Computed values

According to r2SCAN+rVV10, C₂₀H₁₃I (R-3) has an electron density-of-states effective mass of 20 m_e, a 300 K effective density of conduction-band states NC of 2.3e+21 per cm³, an E_CB2 − E_CB1 of 0.72 eV, a hole effective mass of 4.9 m_e, a hole density-of-states effective mass of 12 m_e and a Nv at 300 K of 1e+21 per cm³. According to hybrid DFT (HSE06), Br₆CaPb₂ (R-3m) has a theoretical electronic band gap of 3.52 eV. According to DFT (r2SCAN), Au₆Ba₁₄Ir₃ (P3m1) has a Ba 5p electron count per atom (filled states) of 6.0, a normalized first moment of the occupied Ba 5p projected density of states about EF of -14.22 eV, an Ir 5d electron count per atom (filled states) of 8.8, a normalized first moment of the occupied Ir 5d projected density of states about EF of -2.03 eV, an Au 5d electron count per atom (filled states) of 9.9 and a normalized first moment of the occupied Au 5d projected density of states about EF of -4.66 eV. According to r2SCAN+rVV10, BiMnSe2Br (C2/m) has an enthalpy of formation of -0.78 eV/atom.